First-principles data

With PET-OMat-S (machine-learned potential), we obtain for CuBeSe2 [I-42d] (+0.5% uniaxial strain along [110]) a volume of 19.0 Å³/atom.

With r2SCAN, we obtain for CSi3Sn4 [Amm2] (-1% biaxial strain in the (001) plane) a volume of 24.0 Å³/atom.

Calculations on copper magnesium chloride (Cu2MgCl4) [Aem2] (at 1.5 GPa) with r2SCAN (remark: doubtful: this method may have relaxed the cell to another structure than the given one) yield a mean electron mass of 0.37 m_e.

Calculations on Ga3In4As4Sb3 [R3m] (+2% biaxial strain in the (0001) plane) with PBEsol yield an energy relative to the unstrained cell of 7.714 meV/atom and a mean in-plane stress, positive in tension of 2.153 GPa.

Calculations on Ge4MoTaV4Zr2 [I4mm] (on the lattice of Zr2Ti4TaMoGe4) with PET-OMAD-S (machine-learned potential) yield a shear modulus (Hill average) of 40.39 GPa, a Young's modulus (Hill average) of 110.0 GPa, an elastic constant C11 of 281.9 GPa, an elastic constant C12 of 37.08 GPa, an elastic constant C13 of 73.41 GPa and an elastic constant C33 of 258.5 GPa.

With r2SCAN, we obtain for the W-Ir-Co compound WIr2Co [I4/mmm] a density of states within about 0.2 eV of the Fermi level of 0.439 states/eV per atom, a mean Fermi velocity of 5.527 10⁵ m/s, a spin polarisation near the Fermi level of -3.82 %, a shear modulus (Hill average) of 171.9 GPa, a Young's modulus (Hill average) of 438.3 GPa and a largest spin moment on one atom of 1.765 μB.

Calculations on hafnium tantalum molybdenum germanide (HfTaMo2Ge2) [P4mm] with HSE06 (remark: without LO-TO splitting) yield a top optical phonon of 277 cm-1.

With PBEsol, we obtain for Ru4FeAl3 [P4/mmm] a lattice constant a of 4.176 Å, a lattice constant c of 5.939 Å, a density of 8.675 g/cm³ and a mean distance to the nearest neighbour of 2.554 Å.

With LDA, we obtain for β-lead dioxide an energy of formation of -1.19 eV/atom. In the lab, it shows a formation enthalpy of -277.4 kJ/mol (tetragonal, 298 K).

With PBEsol, we obtain for the V-Cr-Fe compound VCrFe4 [F-43m] (remark: doubtful) a bulk modulus of 201 GPa.

With r2SCAN, we obtain for silver tin lead telluride (Ag2SnPbTe4) [Fmm2] a hole mass (harmonic mean over directions) of 0.488 m_e.

With PBE0, we obtain for yttrium tin telluride (Y2SnTe4) [P-1] (C2/m order) a theoretical band gap of 1.48 eV.

With TASK, we obtain for HgMoO4 (mercury(II) molybdate) [P2/c] a theoretical smallest direct gap of 2.652 eV.

Calculations on the Sr-Pt-Cu compound Sr2PtCu [P6_3/mmc] (+3% biaxial strain in the (0001) plane) with CHGNet 0.3.0 (machine-learned potential) yield an energy relative to the unstrained cell of 12.71 meV/atom and a mean in-plane stress, positive in tension of 2.151 GPa.

Calculations on Pb2Hg2S3Te [Amm2] with HSE06 yield a volume of 31.3 Å³/atom.

Calculations on CdGeLi2Se2Te2 [Fmm2] with SevenNet-0 (machine-learned potential) yield a lowest optical phonon at the zone centre (negative if imaginary) of 23.92 cm⁻¹.

Calculations on O4PtSe [Cmcm] with GW (G0W0@HSE06) yield a theoretical band gap of 1.78 eV.

With PBEsol, we obtain for the La-Pt-Bi compound La2PtBi2 [P6_3/mmc] a volume of 29.6 Å³/atom.

With PBEsol, we obtain for rubidium potassium copper carbide (RbKCu2C4) [P-4m2] (at 2 GPa) a volume of 20.6 Å³/atom.

With r2SCAN, we obtain for Ge2InMgPd8Pt2 [I4/mmm] (+2.4% biaxial strain in the (001) plane) a density of states within about 0.4 eV of the Fermi level of 0.539 states/eV per atom, an energy relative to the unstrained cell of 8.372 meV/atom and a mean in-plane stress, positive in tension of 3.467 GPa.

Calculations on CGd2N2O2 [P-3m1] with TASK yield a net moment of 2.00 μB/atom.

Calculations on calcium gold zinc germanide (CaAuZn2Ge) [I4mm] with HSE06 yield a theoretical band gap of 0.00 eV.

Calculations on GeO2 (germanium dioxide) [C2/m] (+1% uniaxial strain along [001]) with r2SCAN yield an energy relative to the unstrained cell of 0.148 meV/atom and a uniaxial stress, positive in tension of 0.231 GPa.

With WC, we obtain for the Co-Ga compound Co3Ga [Pm-3m] (+2% biaxial strain in the (001) plane) an orbital moment of the most magnetic element of 0.097 μB.

With PET-OMat-S (machine-learned potential), we obtain for rubidium sodium copper hydride (RbNaCu2H4) [F-43m] a bulk modulus of 37 GPa.

With PET-OMat-S (machine-learned potential), we obtain for D022 Pt3V [I4/mmm] a bulk modulus of 240 GPa.

With mBJ, we obtain for lutetium gallium oxide (LuGaO3) [C2/m] a theoretical smallest direct gap of 5.225 eV.

With r²SCAN+rVV10, we obtain for magnesium vanadium oxide (MgV5O12) [C2] (-1% uniaxial strain along [100]) a net moment of 0.17 μB/atom.

With r2SCAN, we obtain for MnNi3Cu3 [I4mm] a net moment of 0.81 μB/atom.

With PBEsol, we obtain for zinc nitride (ZnN) [F-43m] a lattice constant a of 4.519 Å, a density of 5.714 g/cm³ and a mean distance to the nearest neighbour of 1.957 Å.

With r2SCAN, we obtain for Ag2HgPbS2Te2 [C2] (+2% uniaxial strain along [010]) a lattice constant a of 13.69 Å, a lattice constant b of 6.275 Å, a lattice constant c of 6.174 Å, a density of 6.570 g/cm³, a mean distance to the nearest neighbour of 2.607 Å and a shortest distance from Pb to its first shell of neighbours of 2.589 Å.

With PET-OMAD-S (machine-learned potential), we obtain for the Ta-W compound Ta3W13 [Amm2] a lowest optical phonon at the zone centre (negative if imaginary) of 120.6 cm⁻¹.